Crystal & System & Method & Remark & Result \\
\hline
chlorine-covered α-cristobalite SiO2(101) at 4.9 Cl atoms/nm² & etch step (*O)3SiCl + HF(g) + HF(g) → (*O)2SiClF + *OH + HF(g) (HF breaking the Si-O back bond, with a second HF as the proton's relay), 1.63 nm² supercell & HSE06-D3(BJ)//r2SCAN+rVV10 with a ωB97M-V cluster correction & r2SCAN+rVV10 missed its lab check on barriers & barrier height ΔE‡ above the adsorbed pre-reaction complex 1.05 eV; barrier height relative to the separated reactants 0.52 eV; backward barrier from a reaction intermediate 0.19 eV \\
bare TiN film surface, (100) orientation & reaction MeOH → OMe* + H* (dissociative adsorption), surface cell area 1.16 nm² & rev-vdW-DF2//r2SCAN+rVV10 & r2SCAN+rVV10 missed its lab check on barriers; its electronic state is in doubt & ΔE‡ (from the adsorbed state) 0.39 eV; transition state energy with respect to the isolated reactants -0.34 eV; ΔE‡_rev 0.29 eV \\
fluorinated alpha-Al2O3(0001), 10.2 F/nm² & ligand transfer F* + SiHCl(CH3)2 → H* + SiFCl(CH3)2, which hands H to a top Al atom (originally bonded to 2 O and 2 F), surface unit cell of 1.37 nm² & r2SCAN+rVV10 & this method missed its lab check on barriers; the starting site has a lower form & barrier height measured from the adsorbed state 0.73 eV; TS energy relative to separated reactants 0.23 eV; reverse barrier from the adsorbed products 0.51 eV \\
adsorbate-free GaAs(110) & reaction PH3(g) → PH2* + H* (dissociative adsorption; PH2 goes to the Ga atom and H to the As atom) at two top atoms that face each other across a trough (bare Ga and bare As), surface cell area 1.35 nm² & r2SCAN+rVV10 & this method missed its lab check on barriers & ΔE‡ (from the adsorbed state) 0.67 eV; transition state energy with respect to the isolated reactants -0.15 eV; ΔE‡_rev 0.13 eV \\
otherwise clean 2×2 adatom reconstruction of Ge(111) & reaction CH3* + H* → CH4(g) (recombinative desorption) at an adatom and the nearest rest atom (Ge-CH3 and Ge-H), surface cell area 1.66 nm² & r2SCAN+rVV10 & this method missed its lab check on barriers & forward activation energy 2.30 eV; reverse barrier from the adsorbed products 2.12 eV \\
Si(100)-(2×1), with one OH and one H on each dimer, and every OH on the same side of the row & reaction O-H* + ZrCp(NMe2)3 → O-Zr(C5H5)(NMe2)2* + HNMe2 (first ligand exchange), 1.18 nm² cell & rev-vdW-DF2//r2SCAN+rVV10 & r2SCAN+rVV10 missed its lab check on barriers; a barrierless path may exist; the saddle may be that of another motion & activation barrier from an intermediate 0.08 eV; E_TS relative to the separated reactants -1.04 eV; reverse barrier from the adsorbed products 0.65 eV; overall ΔE‡ including the desorption step (greatest rise from any state to any that follows it) 0.23 eV \\
H/Si0.5Ge0.5(100)-(2×1) with 1 H on every dimer atom & reaction Si-H* + AlCl3 → Si-AlCl2* + HCl (ligand exchange on a hydrogen-ended surface), surface cell area 1.22 nm² & ωB97M-V//r2SCAN+rVV10 with a CCSD(T) cluster correction & not checked against measurements; one random arrangement of the alloy & ΔE‡ (from the adsorbed state) 1.70 eV; transition state energy with respect to the isolated reactants 0.89 eV; reverse barrier from the adsorbed products 0.32 eV; E_a,overall incl. desorption (largest energy increase from any state to a later one) 1.73 eV \\
otherwise bare Ge(001)-(2×1) & reaction F* + H* → HF(g) (recombinative desorption) at facing atoms of two dimer rows (Ge-F and Sn-H), surface cell area 2.56 nm² & RPBE//r2SCAN+rVV10 & r2SCAN+rVV10 missed its lab check on barriers & forward activation energy 1.24 eV; reverse barrier from the adsorbed products 0.93 eV \\
hydroxylated monoclinic ZrO2(-111), with 4.5 bridging OH per nm² & reaction O-H* + AlMe2Cl → O-AlMeCl* + CH4 (first ligand exchange), 1.33 nm² cell & ωB97M-V//r2SCAN+rVV10 & r2SCAN+rVV10 missed its lab check on barriers; a lower path may exist & ΔE‡ (from the adsorbed state) 0.91 eV \\
β-Si3N4(0001) with 6.0 NH2 and 6.0 NH per nm² & etch step (*N)2(*NH)SiF + HF(g) + HF(g) → (*N)2SiF2···*NH2 + HF(g) (HF adding across the Si-N back bond (to *NH), with a second HF as the proton's relay), 1.50 nm² cell & RPBE//r2SCAN+rVV10 & r2SCAN+rVV10 missed its lab check on barriers; a higher saddle may lie on the way & barrier height measured from the adsorbed state 1.28 eV; TS energy relative to separated reactants 0.24 eV; barrier for the reverse step, starting from an intermediate 0.30 eV; E_a,overall (largest rise from any state to a later one, incl. desorption) 1.69 eV \\
α-AlF3(01-12) at its sixfold site & ligand transfer F* + AlH(CH3)2 → H* + AlF(CH3)2, which hands H to a top Al atom (originally bonded to 6 F), 1.92 nm² cell & HSE06-D3(BJ)//r2SCAN+rVV10 & r2SCAN+rVV10 missed its lab check on barriers; a higher saddle may lie on the way; a lower path may exist & activation energy from the initial state 1.06 eV; TS energy relative to separated reactants -0.67 eV; reverse barrier from the adsorbed products 2.09 eV; E_a,overall (largest rise from any state to a later one, incl. desorption) 2.74 eV \\
diamond(111) with every top-layer C capped by a single H & etch step (*C)3CH + Br(g) → (*C)3C• + HBr(g) (Br• taking H), surface unit cell of 0.88 nm² & rev-vdW-DF2//r2SCAN+rVV10 & r2SCAN+rVV10 missed its lab check on barriers; no saddle was found; semilocal DFT tends to lower or remove radicals' barriers; the gas has taken charge in one state, which semilocal DFT tends to put too low & barrier height measured from the adsorbed state 1.51 eV \\